DFT results

At the ωB97M-V//ωB97X-D3(BJ) level, gaseous SeH(OtBu) (name: (tert-butoxo)hydridoselenium) shows an O 2p weight in the excess-electron MO of the relaxed anion of 62 %, a Se 4p weight in the excess-electron MO of the relaxed anion of 25 %, a C 2p weight in the excess-electron MO of the relaxed anion of 7 % and an rms radius of the added electron's orbital at the anion equilibrium geometry of 1.9 Å.